DFT results

DFT (LDA) gives Al3SbAs2 [I-4m2] a formation energy from the elements of -0.34 eV per atom.
DFT-HSE06 gives NbRu$_{2}$ [I4/mmm] (remark: doubtful: it includes the strain energy of another functional's geometry) a formation energy from the elements of -0.08 eV per atom.
rVV10 gives Al2Te2ClBr [Cm] a calculated minimum direct energy gap of 2.103 eV.
DFT-r2SCAN predicts that ordered Zn$_{0.5}$Cd$_{0.5}$N$_{6}$ [P1] has a frequency of the highest optical mode at Γ in the computed cell of 2226 cm-1.